{"compound": "CaMgSi₂O₆ glass", "system": "reaction Mg-O + H2O → Mg-OH + H-O of one molecule with one Mg-O bond, at one 2.1 Å bond picked for a low transition state, with the attacked Mg bonded to 4 O, and the leaving O to 1 Si, 1 Mg and 2 Ca at angles of 92°, 97° and 110° to the bond, with the molecule beside it, before it reacts", "method": "r2SCAN+rVV10", "remark": "a learned potential made the glass; other bonds change too", "distance between the attacked Mg and the leaving O [Å]": 3.56, "internuclear distance r between the attacked magnesium and the oxygen of the attacking molecule [Å]": 2.04, "separation of the migrating hydrogen from the molecule-derived oxygen [Å]": 1.08, "O(leaving)–H(transferred) distance [Å]": 1.43}